Computed values

Task: estimate the PET-OMat-S (machine-learned potential) result for monoclinic AgHg₂InSe₂S₂ [Cm].
Answer: bulk modulus B 46 GPa

Q: What does SevenNet-l3i5 (machine-learned potential) give for tetragonal Ni₂Ag₃ [I4/mmm]?
A: The bulk modulus B is 115 GPa.

Q: What does PET-MAD-S 1.6 (machine-learned potential) give for rhombohedral Cd₃BeSe₄ [R3m]?
A: The bulk modulus B is 52 GPa.

Q: What does PBEsol give for tetragonal ordered Pt₃In₀.₅Al₀.₅ [P4/mmm]?
A: The bulk modulus B is 240 GPa.

Q: What does PET-OMat-S (machine-learned potential) give for orthorhombic ZrTi₂S [Cmcm]?
A: The bulk modulus B is 134 GPa.

Q: What does HISS give for cubic CsVCl₆ [F4̄3m]?
A: The bulk modulus B is 5 GPa.

Task: estimate the r2SCAN result for tetragonal AgGaS₂ [P4̄m2].
Answer: bulk modulus B 69 GPa
As measured, AgGaS2 (chalcopyrite, I-42d) has a bulk modulus of 67 GPa.

Task: estimate the SevenNet-0 (machine-learned potential) result for Sr3Ta2O3S4 [P63].
Answer: bulk modulus B 48 GPa

Q: What does PBEsol give for tetragonal Fe₂NiZnC [P4/mmm]?
A: The bulk modulus B is 217 GPa.

Q: What does PBEsol give for rhombohedral Nb₄GaC₂ [R3̄m]?
A: The bulk modulus B is 204 GPa.

Q: What does r2SCAN give for monoclinic Bi₄P₃Se [Pm]?
A: The bulk modulus B is 44 GPa.

Q: What does PET-OMat-S (machine-learned potential) give for rhombohedral Pd₃AuSn₆ [R3̄m]?
A: The bulk modulus B is 77 GPa.